Simulation summary

* EuAl2O(BO3)2 (R32): r2SCAN field gradient Vzz (Eu) -13.5 ×10²¹ V/m², field gradient's asymmetry (Eu) 0.00, quadrupole coupling size (Eu) 294 MHz, highest NQR line (Eu) 88.1 MHz, field gradient Vzz (Al) -3.03 ×10²¹ V/m², field gradient's asymmetry (Al) 0.00
* Nb6Mn5Ru (Immm): r2SCAN field gradient Vzz (Ru) 0.95 ×10²¹ V/m², field gradient's asymmetry (Ru) 0.86, quadrupole coupling size (Ru) 10.5 MHz, highest NQR line (Ru) 2.85 MHz